Simulation summary

Formula, Symmetry, Functional, Remark, Excess enthalpy over a mechanical mixture of Pmm2 Cu₃PAs and Pmm2 Pd₃PAs [meV atom⁻¹]
AsCuPPd₂, Pmm2, r²SCAN+rVV10, doubtful: it includes the strain energy of another functional's geometry, 19.04